- W2SeTe3 [Pm]: rVV10 wavenumber of the lowest-lying optical phonon at the Brillouin zone centre (negative if imaginary) 91.28 cm-1
- Cu2BSe3 [No. 36]: PET-OMAD-S (machine-learned potential) wavenumber of the lowest-lying optical phonon at the Brillouin zone centre (negative if imaginary) 62.64 cm-1
- WRu2 [I41/amd]: MACE-MPA-0 (machine-learned potential) wavenumber of the lowest-lying optical phonon at the Brillouin zone centre (negative if imaginary) 61.93 cm-1
- La2TaN3O [Immm]: DFT (PBEsol) wavenumber of the lowest-lying optical phonon at the Brillouin zone centre (negative if imaginary) -388.9 cm-1
- PdAuIn2 [No. 225]: DFT (PBEsol) wavenumber of the lowest-lying optical phonon at the Brillouin zone centre (negative if imaginary) 74.94 cm-1
- ordered Ba0.25Ca0.75Se [No. 123]: MACE-MPA-0 (machine-learned potential) wavenumber of the lowest-lying optical phonon at the Brillouin zone centre (negative if imaginary) 48.39 cm-1
- Ba2TiSe4 [No. 139]: PET-OMat-S (machine-learned potential) wavenumber of the lowest-lying optical phonon at the Brillouin zone centre (negative if imaginary) -107.5 cm-1
- Zr3Pt2AuAl3 [No. 189]: DFT (PBEsol) wavenumber of the lowest-lying optical phonon at the Brillouin zone centre (negative if imaginary) 82.02 cm-1
- Hf6Zn7 [No. 166]: SevenNet-0 (machine-learned potential) wavenumber of the lowest-lying optical phonon at the Brillouin zone centre (negative if imaginary) 50.39 cm-1
- Ba2AlSiP [No. 11]: MACE-MPA-0 (machine-learned potential) wavenumber of the lowest-lying optical phonon at the Brillouin zone centre (negative if imaginary) 37.26 cm-1
- RbScGeCl6 [No. 149]: DFT (PBEsol) wavenumber of the lowest-lying optical phonon at the Brillouin zone centre (negative if imaginary) 23.29 cm-1
- TiTaMn [No. 107]: PET-OMat-S (machine-learned potential) wavenumber of the lowest-lying optical phonon at the Brillouin zone centre (negative if imaginary) 173.7 cm-1